{"compound": "SrSnS3", "space_group": "Pnma", "method": "mBJ", "calculated direct band gap [eV]": 1.247}
{"compound": "InGa2AlP4", "space_group": "P-4m2, no. 115", "system": "+0.5% biaxial strain in the (001) plane", "method": "PBEsol", "strain energy [meV per atom]": 0.333, "mean biaxial stress (tension positive) [GPa]": 0.597}
{"compound": "Sr3ZnN2O", "space_group": "P4/mmm, no. 123", "system": "on the lattice of Ba3ZnN2O", "method": "r2SCANh", "calculated energy band gap [eV]": 1.42}
{"compound": "Mg3ZnO4", "space_group": "Pm-3m, no. 221", "system": "-4.5% uniaxial strain along [111]", "method": "QSGW", "calculated direct band gap [eV]": 7.208}